DD-r2SCANH predicts that GdCuOSe (space group P4/nmm, No. 129) has a calculated widest gap in the density of states around E<sub>F</sub> of 2.606 eV, a calculated E<sub>LUMO</sub> − E<sub>HOMO</sub> of 2.606 eV and a largest on-site spin moment of 6.932 μ_B.

PBEsol predicts that Mg<sub>2</sub>Zn<sub>3</sub>S<sub>4</sub>Se (space group Imm2, No. 44) has an elastic Debye temperature θ<sub>D</sub> of 318.2 K.

r2SCAN+SOC gives the (10-10) surface of platinum monoboride (space group P-3m1, No. 164) (15.9 Å film) a specific surface energy of 1.6 J/m².

HSE06 gives Mg substituting for Ta in Ba2LaTaO6 (space group R-3) (1 in 4) (remark: doubtful: it includes the strain energy of another functional's geometry) a substitutional energy of 10.8 eV.